C14H12CuN6NiO2 [C2/c, No. 15] was studied in r2SCAN+rVV10, where its me* equals 30.00 mₑ.
RbPu4O12 [C2/m, No. 12] was studied in DFT-r2SCAN, where its me* equals 2.40 mₑ.